Computed values

- 180° DW on (21-30) in wurtzite-type Ga0.870Sc0.130N, kinked IDB*, kink spacing 2½ cells, migrating by kink motion, single random configuration of 216 sites: PBEsol on r2SCAN+rVV10 geometries (remark: not checked against measurements) domain wall formation energy per unit area 286 mJ/m²
- 180° DW on (010) in o-HfO2 (Pca21), with polar layers in register and the tetragonal pattern intact, strained -2% biaxially in the plane normal to the polar axis: r2SCAN meta-GGA (remark: not checked against measurements) domain wall formation energy per unit area 477.9 mJ/m², wall-migration barrier for the entire wall advancing one step, each O staying in its own cation tetrahedron 58.3 mJ/m², polarization step across the wall, oxygen staying in its cation tetrahedron 117.5 μC/cm²
- head-to-tail 90° (101) wall in oIII-phase (Pca21) Hf0.5Zr0.5O2, a twin that exchanges a and c, by the operation (c,b,a), cations ordered in planes that alternate along b: DFT (PBEsol) (remark: not checked against measurements) domain wall formation energy per unit area 342.5 mJ/m², wall-migration barrier for the entire wall advancing one step, each O staying in its own cation tetrahedron 143.0 mJ/m², polarization step across the wall, oxygen staying in its cation tetrahedron 75.7 μC/cm²
- the 180° domain wall on (010) in polar orthorhombic (Pca21) ZrO2, with the tetragonal pattern kept and the polar layers in register, at -2% biaxial strain across the polar axis: r2SCAN+rVV10 (remark: not checked against measurements) domain wall formation energy per unit area 330.5 mJ/m², wall-migration barrier for the entire wall advancing one step, each O staying in its own cation tetrahedron 32.0 mJ/m², zero-barrier field for whole-wall motion (T = 0 K, oxygen remaining in its tetrahedral cation cage) 2.2 MV/cm, polarization step across the wall, oxygen staying in its cation tetrahedron 121.3 μC/cm², dilatation normal to the domain wall 10 pm
- 180° DW on (010) in o-Hf0.750Ti0.250O2 (Pca21), wall without reversal of the tetragonal pattern, polar layer facing polar layer, one random supercell of 216 sites: r2SCAN on r2SCAN+rVV10 geometries (remark: not checked against measurements) domain wall formation energy per unit area 410 mJ/m², mean barrier for the wall to move one step, held flat (with oxygen staying in its cation tetrahedron) 218 mJ/m²
- 180° DW on (10-10) in wurtzite-type Zn0.667Mg0.333O, IDB* zigzag wall, one random alloy configuration, 216-site supercell: r2SCAN+rVV10 (remark: not checked against measurements) domain wall formation energy per unit area 168 mJ/m², mean energy barrier for one-step propagation of a planar domain wall 219 mJ/m²
- 180° DW on (11-20) in wurtzite-type Al0.750In0.250N, armchair IDB, one random alloy configuration, 240 sites: PBEsol on r2SCAN+rVV10 geometries (remark: not checked against measurements) domain wall formation energy per unit area 294 mJ/m², mean energy barrier for one-step propagation of a planar domain wall 267 mJ/m²
- 180° DW on (11-20) in wurtzite-type CuBr, armchair IDB, -3% biaxial strain in the c-plane: DFT (PBEsol) (remark: not checked against measurements; a lower form on the path isn't counted) domain wall formation energy per unit area -23.8 mJ/m²